Br5 Cs2 I1 Mo1 [I4mm] (-1.5% equibiaxial strain in (001)) was studied in GGA-PBEsol, where its lattice parameter along the a axis equals 7.559 angstrom, its cell length c equals 10.73 angstrom, its ρ_calc equals 4.811 g/cm³, its avg. NN distance rNN equals 2.832 angstrom, its shortest Cs nearest-neighbour distance equals 3.780 angstrom and its maximum first-shell bond length around cesium equals 3.797 angstrom. Ba1 Li2 S1 Se2 Sn1 Te1 [Cm] was studied in TASK, where its CBM effective mass equals 0.52 m_0. Within PET-MAD-S 1.6 (machine-learned potential), B4 Hf2 Nb1 [Immm] is found to have a polycrystalline shear modulus in the Voigt-Reuss-Hill approximation of 168.6 GPa, a Young's modulus E in the Hill approximation of 391.2 GPa, a Poisson's ratio from the Hill-averaged bulk and shear moduli of 0.160, a longitudinal acoustic velocity (polycrystalline average) of 6.319 km/s, a transverse acoustic velocity vT in polycrystalline form of 4.019 km/s and a Debye temperature derived from elastic moduli of 587.8 K. Fe7 Mn1 [I4/mmm] was studied in GGA-PBEsol, where its formation enthalpy equals 0.03 eV atom⁻¹. selenium disulfide (SeS2) [P63/mmc] was studied in HSE06+D3(BJ), where its calculated smallest valence-to-conduction band gap at the same k-point equals 1.135 eV. Within GGA-PBEsol, Cd1 Hg1 Se2 [P-4m2] is found to have a polycrystalline shear modulus in the Voigt-Reuss-Hill approximation of 14.56 GPa, a Young's modulus E in the Hill approximation of 39.94 GPa, a second-order elastic constant C11 of 76.33 GPa, a second-order elastic constant C12 of 32.93 GPa, a second-order elastic constant C13 of 46.51 GPa and a second-order elastic constant C33 of 62.17 GPa. Within r²SCAN, As4 La5 Sb1 [Immm] is found to have a formation enthalpy of -1.78 eV atom⁻¹. Within r²SCAN, Ta7 V1 [Pmmm] (+0.8% equibiaxial strain in (100)) is found to have a lattice parameter along the a axis of 3.238 angstrom, a lattice parameter b of 4.683 angstrom, a cell length c of 9.321 angstrom, a ρ_calc of 15.48 g/cm³, an avg. NN distance rNN of 2.797 angstrom and a shortest V nearest-neighbour distance of 2.738 angstrom. Within GGA-PBEsol, Co2 Ni2 Pt3 [I4mm] (+1.2% uniaxial deformation along [110]) is found to have a net magnetization of 0.84 μB per atom. CsAlAsH [P3m1] (+2.4% biaxial strain in the (0001) plane) was studied in r²SCAN, where its mean atomic volume equals 25.5 Å^3/atom. Within r²SCAN, Br2 Ca3 Fe2 O5 [I4/mmm] is found to have a spin polarization near EF of -57.24 % and a highest spin moment of any atom of 3.961 μ_B. Al2 Co2 Ni1 Ru1 [P3m1] was studied in GAM, where its net magnetization equals 0.45 μB per atom. Within rVV10, Ti2ZrMoS8 [P2/m] (-1.5% uniaxial strain along [100]) is found to have a net magnetization of 0.06 μB per atom. Within MS-PBEl, Ge2 Mn1 Ru1 Y1 [I-4m2] is found to have a DOS near EF (about ±0.2 eV) of 0.277 states/eV per atom, a spin polarization near EF of 24.83 % and a highest spin moment of any atom of 3.005 μ_B. Within MACE-MPA-0 (machine-learned potential), La2 Ni4 Tl3 Zn1 [P-4m2] is found to have a mean atomic volume of 21.1 Å^3/atom. Within DD-r²SCANH, Nb1 O9 Pb4 Ta1 [P3c1] is found to have a calculated band gap of 3.41 eV. Within r²SCAN, Fe3AlGe2 [P6/mmm] (spins alternating (0001) planes) is found to have a net magnetization of 0.00 μB per atom. Within optB86b-vdW+U, Ca2 Cr1 O6 Sb1 [C2/m] (parallel spins) is found to have a mean atomic volume of 11.8 Å^3/atom. Within r²SCAN, Cd3 Hg2 Se6 Zn1 [P3m1] is found to have a bulk modulus B0 of 52 GPa. Within HSE, N1 P1 V3 [I4/mcm] (in the unit cell of Cr3NP) is found to have a calculated band gap of 0.00 eV. In the lab, unstrained N1 P1 V3 (filled Re3B type, Cmcm) shows a band gap of 0 eV (a metal, no gap). Pb3CaO4 [Cmmm] was studied in r²SCAN, where its mean atomic volume equals 16.8 Å^3/atom. Within GGA-PBEsol, Al4 Co3 Rh1 [P4/mmm] (+0.75% uniaxial deformation along [001]) is found to have a mean atomic volume of 11.8 Å^3/atom. Within r²SCAN+D3(BJ), Al8P7As [Fmm2] is found to have a CBM effective mass of 0.32 m_0. Within HSE06+D3, C8H8Br4 [P21/c] (remark: doubtful) is found to have a CBM effective mass of 2.16 m_0.